Computed values

DFT-PBEsol gives tetragonal BaMn₂Pb₂ (space group I4/mmm) a D(E) averaged from about 0.2 eV below to about 0.2 eV above E_F of 0.412 states/eV per atom and a maximum site-projected spin moment of 3.754 Bohr magnetons.
DFT-HSE06 gives Hf2ZrS3Te3 (space group P3m1) a D(E) averaged from about 0.2 eV below to about 0.2 eV above E_F of 0.168 states/eV per atom.
mBEEF predicts that hexagonal Cd₄Pd₂GaAl (space group P6̄m2) (constrained to the Mg₄Pd₂GaAl lattice) has a D(E) averaged from about 0.2 eV below to about 0.2 eV above E_F of 0.213 states/eV per atom.
SG4 predicts that tetragonal ordered Au₃In₀.₅Al₀.₅ (space group P4/mmm) (constrained to the Pt₆InAl lattice) has a D(E) averaged from about 0.2 eV below to about 0.2 eV above E_F of 0.292 states/eV per atom.
PBEsol+D4 predicts that monoclinic Al₃Te₂Se₂ (space group C2/m) (+1.5% (100) biaxial strain) has a D(E) averaged from about 0.2 eV below to about 0.2 eV above E_F of 0.219 states/eV per atom, a ΔE vs. the undeformed cell of 3.500 meV per atom and a mean in-plane stress (negative in compression) of 1.610 GPa.
mBEEF predicts that Zn3CuO4 (space group P-43m) (remark: doubtful: the average over energy may be far from the value at the Fermi level itself, and can even change the other way) has a D(E) averaged from about 0.2 eV below to about 0.2 eV above E_F of 0.613 states/eV per atom.
PBEsol+U+D3(BJ) gives tetragonal LaSc₂ZnN (space group P4/mmm) a D(E) averaged from about 0.2 eV below to about 0.2 eV above E_F of 0.816 states/eV per atom, a Voigt–Reuss–Hill shear modulus of 55.85 GPa, an isotropic Young's modulus in the Voigt–Reuss–Hill (VRH) scheme of 140.5 GPa, an elastic modulus C11 of 186.6 GPa, an elastic modulus C12 of 78.24 GPa and an elastic modulus C13 of 31.62 GPa.
DFT (LDA) predicts that Mn5GaAl4 (space group P4/mmm) has a D(E) averaged from about 0.2 eV below to about 0.2 eV above E_F of 1.164 states/eV per atom, a spin polarisation near the Fermi level of -65.44 % and a maximum site-projected spin moment of 2.006 Bohr magnetons.
DFT-HSE06 predicts that orthorhombic Al₄NP₂Sb (space group Amm2) has a D(E) averaged from about 0.2 eV below to about 0.2 eV above E_F of 0.076 states/eV per atom.
DFT-HSE06 gives Nb2W3 (space group R-3m) a D(E) averaged from about 0.2 eV below to about 0.2 eV above E_F of 0.416 states/eV per atom.
DFT-PBEsol predicts that hexagonal ZrPtIn (space group P6̄2m) has a D(E) averaged from about 0.2 eV below to about 0.2 eV above E_F of 0.324 states/eV per atom.
TM gives MoCo3Pt2Ni2 (space group P-4m2) (at 4 GPa) a D(E) averaged from about 0.2 eV below to about 0.2 eV above E_F of 0.875 states/eV per atom, a spin polarisation near the Fermi level of -56.79 % and a maximum site-projected spin moment of 1.860 Bohr magnetons.